* NNd$_{3}$S$_{3}$ (space group #62): r2SCAN+rVV10 electron band mass 0.53 m0